Within PBEsol, TiMo2Co2Si3 (Cmcm) (at 6 GPa) is found to have a density of electronic states g(E) within roughly 0.4 eV on either side of the Fermi level of 0.468 states/eV per atom.
ferberite (FeWO4) (P2/c) (+2% uniaxial strain along [001]) was studied in r²SCAN (remark: doubtful), where its density of electronic states g(E) within roughly 0.4 eV on either side of the Fermi level equals 0.422 states/eV per atom and its spin polarisation near the Fermi level equals -99.26 %.